formula  symmetry  functional  result
NH₄Cu(HSeO₃)₂Cl  Pnma, #62  r2SCAN  energy separation to the next valence band of the same spin 0.00 eV
CuCrTeO₆  P4₂nm, #102  r2SCAN  copper site moment -0.94 μB; chromium site moment 2.14 μB
CaZn2GaGe  Imm2  r2SCAN  shear modulus of elasticity 43.9 GPa; Young's modulus 108 GPa; Poisson's ratio σ 0.23; density 5.54 g/cc; bulk modulus 66.0 GPa; universal anisotropy 0.14
Sc₈CoIn₃  P6₃mc, #186  r2SCAN  In quadrupolar coupling constant CQ (absolute value) 98.4 MHz; highest ν_NQR(In) 15.8 MHz